First-principles data

formula  functional  remark  result
Pnma CaTiO$_3$(010)/P6$_3$mc GaN(11$\bar{2}$0) heterostructure  r2SCAN+rVV10 with HSE06 band edges  -  band offset VBM(CaTiO$_3$) − VBM(GaN) -1.23 eV; band offset CBM(CaTiO$_3$) − CBM(GaN) -0.508 eV
Pm$\bar{3}$m ZrRu(111) deposited on P4/nmm Bi$_2$OS$_2$(001)  r2SCAN+rVV10 with HSE06 band edges  this method failed a lab check: a barrier's change between two metals on one substrate  φ$_{Bp}$ 0.893 eV
C2/m Ga$_2$O$_3$(100)/Fm$\bar{3}$m GeTe(100) heterostructure  r2SCAN+rVV10 with HSE06 band edges  -  band offset VBM(Ga$_2$O$_3$) − VBM(GeTe) -3.20 eV; band offset CBM(Ga$_2$O$_3$) − CBM(GeTe) 0.688 eV
SiO$_{1.22}$N$_{0.52}$ deposited on GaN  dielectric-dependent PBE0  a learned potential made the glass  calculated gate dielectric bandgap 6.58 eV